Within r2SCAN meta-GGA, cubic LaFeO3 is found to have a net magnetic moment μ of 0.8 μ_B/atom. As measured, LaFeO3 (orthorhombic perovskite, Pnma) has a saturation moment per atom of 0.0088 μB (single crystal, in a saturating field, weak ferromagnetic moment of canted antiferromagnet).

Within DFT-LDA, FeRh3Al2 (space group P4/mmm) is found to have a net magnetic moment μ of 0.7 μ_B/atom.

Within DFT-LDA, Fe9Sn2Si (space group Immm) is found to have a net magnetic moment μ of 1.3 μ_B/atom.

Within HSE03, DyVO4 (space group I41/amd, tetragonal) is found to have a net magnetic moment μ of 0.8 μ_B/atom.

Within DFT (PBEsol), CaRhF6 (space group R-3, rhombohedral) is found to have a net magnetic moment μ of 0.1 μ_B/atom.

Ba2RuTlO6 (space group Fm-3m, cubic) (fixed Ba2RuAlO6 cell) was studied in HSE06 hybrid DFT, where its net magnetic moment μ equals 0.3 μ_B/atom.

Within HSE06 hybrid DFT, Ca2MgCo2 (space group Immm, orthorhombic) (fixed Ca2MgRh2 cell) is found to have a net magnetic moment μ of 0.6 μ_B/atom.

full-Heusler Co2MnSb (under 6 GPa) was studied in r2SCAN+SOC, where its net magnetic moment μ equals 1.5 μ_B/atom.

MoAu5 (space group Cmmm) was studied in HSE06 hybrid DFT (remark: not the ground state), where its net magnetic moment μ equals 0.6 μ_B/atom.

Ruddlesden-Popper Sr2MnO4 (+2.4% (100) biaxial strain) was studied in DFT (PBEsol) (remark: not the ground state), where its net magnetic moment μ equals 0.4 μ_B/atom.

L12 MnNi3 (+2% [110] uniaxial strain, lateral dimensions fixed) was studied in HSE06 hybrid DFT, where its net magnetic moment μ equals 1.5 μ_B/atom. Experimentally, unstrained MnNi3 (Cu3Au type, Pm-3m) has a saturation moment per atom of 1.1 μB (0 K, ordered).

Within r2SCAN meta-GGA, anti-ThCr2Si2-type Gd2BiO2 (uniaxial [001] strain of +1%) is found to have a net magnetic moment μ of 2.8 μ_B/atom.

Within vdW-DF, VO3 (space group R-3m, rhombohedral) is found to have a net magnetic moment μ of 0.0 μ_B/atom.

MnWF6 (space group R-3, rhombohedral) was studied in HSE06 hybrid DFT, where its net magnetic moment μ equals 0.4 μ_B/atom.

TiAu3In2 (space group P4/mmm) was studied in TM, where its net magnetic moment μ equals 0.1 μ_B/atom.

Within HSE06 hybrid DFT, FeGa (space group Pm-3m) (remark: doubtful: the run may have ended in a false, metastable or unconverged electronic or spin state) is found to have a net magnetic moment μ of 1.4 μ_B/atom.

Within mBEEF, Fe3Ge (space group Pm-3m, cubic) (+0.8% (001) biaxial strain) is found to have a net magnetic moment μ of 1.9 μ_B/atom. When unstrained Fe3Ge (cubic, Pm-3m) is measured, the saturation moment per atom is 1.65 μB.

Within LDA (VWN), Nd2Ru2GeSi (space group P4mm, tetragonal) (under 4 GPa) is found to have a net magnetic moment μ of 1.2 μ_B/atom.

Cu2Co2PtNi (space group P4/mmm, tetragonal) was studied in PBEsol+SOC, where its net magnetic moment μ equals 0.7 μ_B/atom.

Within r2SCAN meta-GGA, tau-MnAl (uniaxial [100] strain of -0.5%) is found to have a net magnetic moment μ of 1.4 μ_B/atom.

Ti3Mg2 (space group R-3m, rhombohedral) (-2.4% (0001) biaxial strain) was studied in r2SCAN-L, where its net magnetic moment μ equals 0.4 μ_B/atom.

infinite-layer LaNiO2 (-2.4% (001) biaxial strain) was studied in DFT (PBEsol), where its net magnetic moment μ equals 0.0 μ_B/atom.

H4CrO2Br2 (space group C2/m, monoclinic) was studied in HSE06 hybrid DFT (remark: doubtful: it relaxed to a cell whose proportions differ from the given one's by over 8%), where its net magnetic moment μ equals 0.4 μ_B/atom.

Within PBEsol+SOC, VSnS2Se2 (space group Pm, monoclinic) (under 6 GPa) is found to have a net magnetic moment μ of 0.1 μ_B/atom.